polar orthorhombic HfO2 (space group Pca2_1), defect pair of Si replacing Hf and F replacing O by HSE06 hybrid DFT => E_b for F_O^+ + Si_Hf^0 ⇌ (F_O–Si_Hf)^+ (> 0 is attractive) 0.79 eV, E_b for F_O^+ + Si_Hf^2- ⇌ (F_O–Si_Hf)^- (> 0 is attractive) 0.78 eV